Computed values

Calculations on an O atom (bonded to 1 Ga and 2 Zn at 1.81 to 1.93 Å) (the lower in coupling of 2 such) in a-GaZnO (Ga:Zn = 1:2) (defect-free, quenched sample 7) with HSE06 on r2SCAN geometries (remark: such values missed their lab check; a learned potential made the glass) yield an oxygen-17 quadrupolar coupling C_Q of 3.82 MHz.
With LAK on r2SCAN geometries, we obtain for an O atom (bonded to 2 In and 2 Zn; to 2 In and 1 Zn without the defect; 3.38 Å from the defect) at interstitial H (charge -1; as a hydroxyl; nearest metals Zn at 2.5 Å, Zn at 2.6 Å, Zn at 2.7 Å, Zn at 2.8 Å and Zn at 2.9 Å) in amorphous In-Zn oxide (In:Zn = 1:2) (remark: such values missed their lab check; a learned potential made the glass; it may ionize in a larger cell; metals trap two of the electrons, and in HSE06 such forms are almost never as stable as charge +1; includes a lasting rearrangement of the glass) an oxygen-17 quadrupolar coupling C_Q of 1.91 MHz.